* CdZn2Se2Te (P3m1): HSE06 computed minimum direct band gap 0.739 eV, hole eff. mass (directional harmonic avg.) 0.288 m_e